Formula; Symmetry; Case; Functional; Result
MoRhP; Pnma, no. 62; neutral P_Rh center, 24-atom supercell, elemental reference states; PET-MAD-S 1.6 (machine-learned potential); energy of formation 2.82 eV
La2PdAgGe2(11-20) slab; P-6m2, no. 187; t_film = 8.8 Å; DFT-PBEsol; density of states N(E) averaged over approximately EF ± 0.2 eV 0.814 states/eV per atom
BaInAs; Pnma, no. 62; -; DFT-r2SCAN; atomic volume 32.3 Å³ per atom
ordered Sr2AlGeAs0.5P0.5; Pm, no. 6; -; DFT-r2SCAN; ΔHf -0.86 eV atom⁻¹